DFT results

We ran WC on AuCuCoSn in Pmmm and found that its electronic DOS in a window of about ±0.4 eV centered on the Fermi energy is 0.632 states/eV per atom.

We ran r2SCAN-L on WCrNi in Imma and found that its electronic DOS in a window of about ±0.4 eV centered on the Fermi energy is 1.122 states/eV per atom.